Computed values

- trigonal Nb4Al4Si2C9 (space group P-3m1): DFT (r2SCAN) E_f -0.4 eV/atom
- orthorhombic Li2BaGe (space group Pmmn): DFT (r2SCAN) E_f -0.5 eV/atom
- tetragonal NaLa2TaO6 (space group I4/m): DFT (r2SCAN) E_f -3.3 eV/atom
- CsRb2Cl3 (space group I4/mmm): r2SCAN+rVV10 E_f -2.3 eV/atom
- Pd15Tl3Bi2 (space group P4/mmm): DFT (r2SCAN) E_f -0.3 eV/atom
- tetragonal CrTcSbO6 (space group P4_2nm): r2SCAN+U E_f -1.9 eV/atom
- Bi2Hf5S13 (space group C2/m): r2SCAN+rVV10 E_f -1.4 eV/atom
- SrZnSbH (space group Pmn21): hybrid DFT (HSE06) E_f -0.7 eV/atom
- Mn2PtBe3 (space group P63/mmc): DFT (r2SCAN) E_f -0.5 eV/atom
- CsSrF3 (space group Fd-3m): DFT (r2SCAN) E_f -3.6 eV/atom
- monoclinic Ac4BiO4Br (space group Cm): r2SCANh E_f -3.1 eV/atom
- LiLuPb (space group P63mc): DFT (r2SCAN) E_f -0.6 eV/atom
- TlBi3O4Cl2 (space group P4/mmm): r2SCAN+rVV10 E_f -1.4 eV/atom
- monoclinic K2Mn2S3 (space group P2_1/m): DFT (PBE) E_f -1.0 eV/atom
- cubic perovskite cesium tin trichloride: DFT (PBE) E_f -1.5 eV/atom
- triclinic Pb2HgWO6 (space group P-1): DFT (r2SCAN) E_f -1.6 eV/atom
- orthorhombic ScNiGa2 (space group Cmcm): DFT (r2SCAN) E_f -0.7 eV/atom
- orthorhombic CuAuS (space group Cmcm): r2SCAN+rVV10 E_f -0.1 eV/atom
- rhombohedral KAg2MoF6 (space group R-3): r2SCAN+U E_f -2.2 eV/atom
- hexagonal ZrRh3B2 (space group P6/mmm): DFT (r2SCAN) E_f -0.7 eV/atom
- BaSiO3 (space group Pnma): DFT (PBE) E_f -3.0 eV/atom [expt.: BaSiO3 (P212121): formation enthalpy -1623.6 kJ/mol, or -3.3655 eV/atom (298 K)]
- orthorhombic LuCoC2 (space group Amm2): DFT (r2SCAN) E_f -0.4 eV/atom
- tetragonal SrAg2SiSe4 (space group I-42m): hybrid DFT (HSE06) E_f -0.9 eV/atom
- NpPt15Al4 (space group P4/mmm): DFT (r2SCAN) E_f -0.7 eV/atom